Calculated properties

Calculations on Zr2NbRu (P4/mmm, no. 123) with r2SCAN (remark: metallic, and in good metals electrons carry most of the heat) yield a Pugh's ductility index (B/G) of 2.48, a compressional wave velocity of 5.26 km/s, a transverse sound velocity of 2.69 km/s, an average acoustic velocity of 3.02 km/s, a Debye temperature of 338 K and a minimum lattice thermal conductivity κ_min of 0.84 W/mK.

Calculations on Sr6TeSe5 (C2/m, no. 12) with r2SCAN+rVV10 shifted to the HSE06 gap yield a n_∞ of 2.20, an ε_∞ of 4.86, a RI at 589 nm of 2.32, a long-wavelength Δn of 0.000, an optical anisotropy Δn (589 nm) of 0.001 and a ν_d of 13.